{"formula": "moncheite (platinum ditelluride)", "case": "-0.8% biaxial strain in the (0001) plane", "observed": "unstrained PtTe2 (CdI2 type (C6), P-3m1): a = 4.01, c = 5.2 Å; unstrained PtTe2 (CdI2 type, P-3m1): density 9.8 g/cm³ (single crystal, slightly Pt-deficient, trace S, hydrostatic weighing)", "xc": "r2SCAN meta-GGA", "lattice constant a [angstrom]": 4.014, "volumetric mass density [g cm⁻³]": 9.549, "⟨dNN⟩ [angstrom]": 2.698, "minimum first-shell distance around Pt [angstrom]": 2.698, "maximum first-shell bond length around platinum [angstrom]": 2.698, "strain along the (0001) plane normal [%]": 1.724}
{"formula": "CdSiS3", "sg": "No. 148", "xc": "PET-OMat-S+D3(BJ) (machine-learned potential)", "Hill shear modulus [GPa]": 19.41, "E_VRH [GPa]": 53.91, "elastic constant C11 [GPa]": 157.5, "elastic constant C12 [GPa]": 73.88, "elastic constant C13 [GPa]": 41.70, "elastic constant C33 [GPa]": 115.5}
{"formula": "Ir2RhNb", "sg": "No. 123", "xc": "GGA-PBEsol", "E_form [eV/atom]": -0.61}
{"formula": "RbCrS2", "sg": "R3m", "case": "+2% biaxial strain in the (10-10) plane", "xc": "HSE06 hybrid DFT", "atomic volume [Å3/atom]": 22.3}
{"formula": "Pt7CoGe2", "sg": "No. 8", "xc": "r2SCAN meta-GGA", "lowest zone-center optical phonon frequency (negative if imaginary) [cm⁻¹]": 48.04}
{"formula": "Nb2YGe2", "sg": "No. 139", "xc": "GGA-PBEsol", "remark": "without LO-TO splitting", "highest Γ-point phonon frequency [cm⁻¹]": 282}
{"formula": "Ga3AlN4", "sg": "P3m1", "case": "-2.4% biaxial strain in the (0001) plane", "xc": "r2SCAN meta-GGA", "strain along the (0001) plane normal [%]": 1.138}
{"formula": "Al3P2As", "sg": "No. 21", "case": "at 1.5 GPa", "xc": "r2SCAN meta-GGA", "lowest zone-center optical phonon frequency (negative if imaginary) [cm⁻¹]": 111.2, "κl,avg (300 K) [W/(m K)]": 48.27, "directionally averaged lattice thermal conductivity at 300 K without isotope scattering [W/(m K)]": 48.27}
{"formula": "AlSr", "sg": "No. 63", "xc": "AM05", "N(E) within ~0.2 eV of EF [states/eV per atom]": 0.921, "mean carrier speed at the Fermi energy [10⁵ m/s]": 3.137}
{"formula": "NiTiB", "sg": "No. 63", "xc": "HSE06 hybrid DFT", "remark": "doubtful: it includes the strain energy of another functional's geometry", "E_form [eV/atom]": -0.72}
{"formula": "MgCoGe", "sg": "P4/nmm", "case": "+1.5% biaxial strain in the (001) plane", "xc": "HSE06 hybrid DFT", "N(E) within ~0.2 eV of EF [states/eV per atom]": 0.312, "elastic strain energy [meV per atom]": 4.652, "average of the two in-plane principal stresses (tension taken as positive) [GPa]": 3.151}
{"formula": "MnCu2SiSe4", "sg": "No. 121", "case": "+0.8% biaxial strain in the (001) plane", "xc": "DFT-LDA", "largest local spin magnetic moment μ_spin [Bohr magnetons]": 4.088}
{"formula": "Pb4SnSeTe4", "sg": "No. 12", "xc": "r2SCAN meta-GGA", "remark": "doubtful", "directional harmonic mean hole mass ⟨1/mh*⟩⁻¹ [m_0]": 0.121}
{"formula": "BiY6O12", "sg": "No. 148", "case": "-2.4% uniaxial strain along [0001], other dimensions held", "xc": "MACE-MPA-0 (machine-learned potential)", "elastic strain energy [meV per atom]": 6.258, "uniaxial normal stress (compression negative) [GPa]": -5.940}
{"formula": "ZnCd2SeTe2", "sg": "No. 44", "xc": "Stillinger-Weber (force field)", "lowest zone-center optical phonon frequency (negative if imaginary) [cm⁻¹]": 65.75}
{"formula": "Mg3Se2Te", "sg": "Imm2", "xc": "WC", "polycrystalline transverse sound velocity [km s⁻¹]": 1.994, "Debye temperature (elastic) [K]": 218.0}
{"formula": "InCu2Bi", "sg": "Pmmn", "xc": "PET-OMat-S (machine-learned potential)", "lowest zone-center optical phonon frequency (negative if imaginary) [cm⁻¹]": 29.05}
{"formula": "In2ZnSSe3", "sg": "No. 1", "xc": "GGA-PBEsol", "compression modulus [GPa]": 35}
{"formula": "ZrLi2K2Se4", "sg": "No. 12", "xc": "PET-OMat-S (machine-learned potential)", "remark": "without LO-TO splitting", "highest Γ-point phonon frequency [cm⁻¹]": 406}
{"formula": "calcite CaCO3", "sg": "R-3c", "observed": "a = 4.993, c = 17.05 Å (calcite), density 2.75 g/cm³ (calcite (Iceland spar))", "xc": "HSE06 hybrid DFT", "lattice constant a [angstrom]": 5.017, "cell parameter along the c axis [angstrom]": 17.13, "volumetric mass density [g cm⁻³]": 2.671, "⟨dNN⟩ [angstrom]": 1.503, "minimum first-shell distance around Ca [angstrom]": 2.373, "maximum first-shell bond length around calcium [angstrom]": 2.373}
{"formula": "CuNiTe", "sg": "No. 216", "case": "-3% biaxial strain in the (001) plane, other dimensions held", "xc": "GGA-PBEsol", "N(E) within ~0.2 eV of EF [states/eV per atom]": 0.456, "mean carrier speed at the Fermi energy [10⁵ m/s]": 6.597, "elastic strain energy [meV per atom]": 25.53, "average of the two in-plane principal stresses (tension taken as positive) [GPa]": -9.095}
{"formula": "AlAuS2", "sg": "No. 15", "xc": "PET-OMat-S (machine-learned potential)", "compression modulus [GPa]": 72}
{"formula": "Sr2Ag2NiO2Se2", "sg": "I4/mmm", "xc": "GGA-PBEsol", "elastic constant C13 [GPa]": 52.35, "elastic constant C33 [GPa]": 76.58, "elastic constant C44 [GPa]": 38.50, "largest local spin magnetic moment μ_spin [Bohr magnetons]": 0.591, "Poisson's ratio (Hill)": 0.304, "longitudinal sound speed in the polycrystalline material [km s⁻¹]": 4.202}
{"formula": "Ga2AlN2Sb", "sg": "Cm", "xc": "DFT-LDA", "atomic volume [Å3/atom]": 14.9}
{"formula": "PtErP", "sg": "No. 216", "xc": "r2SCAN meta-GGA", "remark": "doubtful: the run may have ended in a false, metastable or unconverged electronic or spin state", "atomic volume [Å3/atom]": 20.3}
{"formula": "LaPo", "sg": "Fm-3m", "xc": "GGA-PBEsol", "remark": "doubtful", "lattice constant a [angstrom]": 6.543, "volumetric mass density [g cm⁻³]": 8.251}
{"formula": "VHfSe2Te2", "sg": "No. 187", "case": "on the lattice of HfMoSe2Te2", "xc": "BEEF-vdW", "net magnetization [μB/atom]": 0.18}
{"formula": "WMoO6", "sg": "R3m", "xc": "MACE-MPA-0 (machine-learned potential)", "Hill shear modulus [GPa]": 40.98, "E_VRH [GPa]": 109.9, "elastic constant C11 [GPa]": 193.1, "elastic constant C12 [GPa]": 88.49, "elastic constant C13 [GPa]": 78.38, "elastic constant C33 [GPa]": 163.3}
{"formula": "Sc3RuAg2", "sg": "P4/mmm", "case": "on the lattice of Sc3RuPt2", "xc": "HSE06 hybrid DFT", "N(E) within ~0.2 eV of EF [states/eV per atom]": 0.483}
{"formula": "Ta2ScLaO8", "sg": "No. 5", "case": "on the lattice of LaLuTa2O8", "xc": "HSE06 hybrid DFT", "calculated minimum direct band gap [eV]": 5.414}
{"formula": "B2 RuAl", "sg": "Pm-3m", "case": "+1.5% shear strain between [001] and [110]", "xc": "GGA-PBEsol", "lowest zone-center optical phonon frequency (negative if imaginary) [cm⁻¹]": 312.6}
{"formula": "TiNbMoSi6", "sg": "P2", "xc": "HSE06 hybrid DFT", "calculated VBM–CBM gap [eV]": 0.00}